PBEsol, with HSE06's band energies predicts that RhSbSe in No. 198 has a magnitude of the Seebeck coefficient at a hole concentration of 10¹⁸ cm⁻³ in that model of 460 μV/K and a density of states effective mass m*d of holes from HSE06 bands of 1.24 m0. DFT (r2SCAN) gives the (10-10) face of Sc2BiSe in No. 194 a work function φ of 3.9 eV. r²SCAN, from the optical spectrum gives Sc4Bi3Se in R-3m a Drude plasma frequency of 2.66 eV. DFT (r2SCAN) gives BaMg2O3 in No. 71 a net magnetization of 0.0 Bohr magnetons per atom. Boltzmann equation in the hybrid HSE06+D3 gives AlSe (aluminium monoselenide) in No. 160 (temperature: 300) (remark: relaxed again to a volume 8% smaller than its try's) a mean phonon thermal conductivity at 300 K from Boltzmann transport with the HSE06 hybrid functional of 21.69 W m-1 K-1, a phonon thermal conductivity κph in the direction where it is lowest, from the Boltzmann equation with HSE06 at 300 K of 2.57 W m-1 K-1, a κL,max/κL,min at 300 K (HSE06, BTE) of 12.15, a mean ratio of phonon linewidth to phonon frequency at 300 K from the Boltzmann equation with HSE06 force constants of 0.63 % and a κC/(κP + κC) at 300 K (phonon BTE, HSE06) of 0.15 %. r²SCAN+rVV10 predicts that the (100) face of InGaBi2 in No. 122 has an E_surf of 0.6 J/m². DFT (r2SCAN) gives the (010) face of Hf3C2N in No. 71 an E_surf of 1.8 J/m². DFT (r2SCAN) gives CaMg3O4 in No. 221 a calculated density of 3.45 g/cc, an energy relative to competing phases of 154 meV per atom and an energy of cohesion of 5.20 eV per atom.